Y₇Fe₂Se₂ (Imm2, no. 44) was studied in DFT (r2SCAN), where its rigidity modulus equals 34.7 GPa, its Young's modulus E equals 87.0 GPa, its lateral contraction ratio ν equals 0.25, its D_calc equals 5.32 g/cc, its bulk modulus equals 58.9 GPa and its universal anisotropy index A^U equals 0.24.
Cu₂MgS₂ (P-3m1, no. 164) was studied in DFT (r2SCAN), where its rigidity modulus equals 41.0 GPa, its Young's modulus E equals 107 GPa, its lateral contraction ratio ν equals 0.30, its D_calc equals 4.63 g/cc, its bulk modulus equals 90.8 GPa and its universal anisotropy index A^U equals 0.16.
Within r2SCAN+rVV10, Na₂Cu(C₅O₅)₂·6H₂O (P-1, no. 2) is found to have a rigidity modulus of 12.2 GPa, a Young's modulus E of 32.3 GPa, a lateral contraction ratio ν of 0.32, a D_calc of 2.07 g/cc, a bulk modulus of 24.5 GPa and a universal anisotropy index A^U of 5.0.
Within DFT (r2SCAN), BaNb7O9 (P4/mmm) is found to have a rigidity modulus of 131 GPa, a Young's modulus E of 327 GPa, a lateral contraction ratio ν of 0.25, a D_calc of 7.04 g/cc, a bulk modulus of 214 GPa and a universal anisotropy index A^U of 0.34.
PaOBr₃ (C2/m, no. 12) was studied in r2SCAN+rVV10, where its rigidity modulus equals 9.5 GPa, its Young's modulus E equals 24.5 GPa, its lateral contraction ratio ν equals 0.29, its D_calc equals 5.62 g/cc, its bulk modulus equals 16.9 GPa and its universal anisotropy index A^U equals 4.2.
Within DFT (r2SCAN), Tc5Si3 (I4/mcm) is found to have a rigidity modulus of 113 GPa, a Young's modulus E of 298 GPa, a lateral contraction ratio ν of 0.32, a D_calc of 8.97 g/cc, a bulk modulus of 281 GPa and a universal anisotropy index A^U of 0.09. As measured, Tc5Si3 (phase not stated) has a density of 8.968 g/cm³ (X-ray).
Cs₅Nb₂S₄Br₉ (Immm, no. 71) was studied in r2SCAN+rVV10, where its rigidity modulus equals 7.3 GPa, its Young's modulus E equals 19.0 GPa, its lateral contraction ratio ν equals 0.30, its D_calc equals 4.19 g/cc, its bulk modulus equals 15.8 GPa and its universal anisotropy index A^U equals 1.1.
Within DFT (r2SCAN), BaRuAl₄ (Pmma, no. 51) is found to have a rigidity modulus of 32.9 GPa, a Young's modulus E of 82.5 GPa, a lateral contraction ratio ν of 0.25, a D_calc of 4.39 g/cc, a bulk modulus of 53.8 GPa and a universal anisotropy index A^U of 0.97.
WCr₄Ir (F-43m, no. 216) was studied in DFT (r2SCAN), where its rigidity modulus equals 108 GPa, its Young's modulus E equals 288 GPa, its lateral contraction ratio ν equals 0.33, its D_calc equals 12.9 g/cc, its bulk modulus equals 279 GPa and its universal anisotropy index A^U equals 0.99.
Within DFT (r2SCAN), Mg6InSn (P4/mmm) is found to have a rigidity modulus of 25.7 GPa, a Young's modulus E of 65.1 GPa, a lateral contraction ratio ν of 0.27, a D_calc of 3.55 g/cc, a bulk modulus of 46.4 GPa and a universal anisotropy index A^U of 0.03.
Within DFT (r2SCAN), Os₄Al₁₃ (C2/m, no. 12) is found to have a rigidity modulus of 88.9 GPa, a Young's modulus E of 225 GPa, a lateral contraction ratio ν of 0.27, a D_calc of 7.11 g/cc, a bulk modulus of 160 GPa and a universal anisotropy index A^U of 0.39.
Within DFT (r2SCAN), TiCoNiZn (F-43m, no. 216) is found to have a rigidity modulus of 84.9 GPa, a Young's modulus E of 218 GPa, a lateral contraction ratio ν of 0.29, a D_calc of 7.79 g/cc, a bulk modulus of 170 GPa and a universal anisotropy index A^U of 0.88.
Within DFT (r2SCAN), Ag2ZnSiS4 (Pc) is found to have a rigidity modulus of 20.5 GPa, a Young's modulus E of 55.7 GPa, a lateral contraction ratio ν of 0.36, a D_calc of 4.36 g/cc, a bulk modulus of 66.7 GPa and a universal anisotropy index A^U of 0.22. In experiments on it, the density is 4.366 g/cm³ (monoclinic, calculated from X-ray cell).
La₂Mg₄RhIr (Amm2, no. 38) was studied in DFT (r2SCAN), where its rigidity modulus equals 19.0 GPa, its Young's modulus E equals 51.8 GPa, its lateral contraction ratio ν equals 0.36, its D_calc equals 6.06 g/cc, its bulk modulus equals 61.7 GPa and its universal anisotropy index A^U equals 5.4.
AlPO₄ (P2₁, no. 4) was studied in DFT (r2SCAN), where its rigidity modulus equals 20.4 GPa, its Young's modulus E equals 43.8 GPa, its lateral contraction ratio ν equals 0.07, its D_calc equals 2.20 g/cc, its bulk modulus equals 15.8 GPa and its universal anisotropy index A^U equals 1.1. Experimentally, AlPO4 (berlinite, P3121) has a bulk modulus of 29.3 GPa (single crystal, 298 K, adiabatic). Experimentally, AlPO4 (phase not stated) has a density of 2.56 g/cm³ (specific gravity). Experimentally, AlPO4 (α-quartz type, P3121) has a shear modulus of 33.02 GPa (298 K, Hill average from single-crystal constants, ultrasonic pulse) and a Poisson's ratio of 0.09 (298 K, Hill average from single-crystal constants, ultrasonic pulse).
Within DFT (r2SCAN), Gd2PtAl6Si4 (R-3m) is found to have a rigidity modulus of 53.5 GPa, a Young's modulus E of 134 GPa, a lateral contraction ratio ν of 0.25, a D_calc of 5.10 g/cc, a bulk modulus of 90.2 GPa and a universal anisotropy index A^U of 0.23.
Within DFT (r2SCAN), Hf₄NiPt (I422, no. 97) is found to have a rigidity modulus of 21.1 GPa, a Young's modulus E of 60.5 GPa, a lateral contraction ratio ν of 0.43, a D_calc of 14.3 g/cc, a bulk modulus of 150 GPa and a universal anisotropy index A^U of 3.2.
La₂CuAu₄Ga₃ (P-4m2, no. 115) was studied in DFT (r2SCAN), where its rigidity modulus equals 22.5 GPa, its Young's modulus E equals 62.9 GPa, its lateral contraction ratio ν equals 0.40, its D_calc equals 10.8 g/cc, its bulk modulus equals 102 GPa and its universal anisotropy index A^U equals 1.6.
Within DFT (r2SCAN), Bi4ZnO9 (P2/c) is found to have a rigidity modulus of 37.9 GPa, a Young's modulus E of 99.3 GPa, a lateral contraction ratio ν of 0.31, a D_calc of 8.61 g/cc, a bulk modulus of 83.7 GPa and a universal anisotropy index A^U of 0.21.
Within r2SCAN+U, Ti₃V₂O₉ (C2/c, no. 15) is found to have a rigidity modulus of 99.9 GPa, a Young's modulus E of 260 GPa, a lateral contraction ratio ν of 0.30, a D_calc of 4.45 g/cc, a bulk modulus of 218 GPa and a universal anisotropy index A^U of 0.25. In experiments on Ti3V2O9 (C2/c), the density is 4.48 g/cm³ (schreyerite).
Within r2SCAN+rVV10, NiIn₂Se₄ (P1, no. 1) is found to have a rigidity modulus of 16.9 GPa, a Young's modulus E of 44.3 GPa, a lateral contraction ratio ν of 0.31, a D_calc of 5.51 g/cc, a bulk modulus of 38.3 GPa and a universal anisotropy index A^U of 1.4.
Within DFT (r2SCAN), BaLa₂BeO₅ (P2₁/c, no. 14) is found to have a rigidity modulus of 58.7 GPa, a Young's modulus E of 152 GPa, a lateral contraction ratio ν of 0.29, a D_calc of 6.60 g/cc, a bulk modulus of 118 GPa and a universal anisotropy index A^U of 0.22.
ZrMoGe (Pnma, no. 62) was studied in DFT (r2SCAN), where its rigidity modulus equals 96.5 GPa, its Young's modulus E equals 245 GPa, its lateral contraction ratio ν equals 0.27, its D_calc equals 8.23 g/cc, its bulk modulus equals 178 GPa and its universal anisotropy index A^U equals 0.50.
Within DFT (r2SCAN), C11b Hf₂Cu is found to have a rigidity modulus of 60.5 GPa, a Young's modulus E of 157 GPa, a lateral contraction ratio ν of 0.29, a D_calc of 12.6 g/cc, a bulk modulus of 126 GPa and a universal anisotropy index A^U of 0.22.